Simulation summary

formula & symmetry & system & theory & density of states within about 0.4 eV of the Fermi energy [states/eV per atom] \\
\hline
ZrTiPd$_{2}$Cu$_{2}$Al$_{2}$ & No. 115 & neutral copper on the titanium site (Cu$_{Ti}$), 32-atom host supercell & HSE03 & 0.388 \\
Sc$_{4}$Ag$_{2}$CuAl & No. 166 & - & r²SCAN & 0.752 \\